With DFT-HSE06, we obtain for HfTi2O6 (#1) a calculated widest gap in the density of states around EF of 4.035 eV and a calculated electronic gap between occupied and empty levels of 4.035 eV.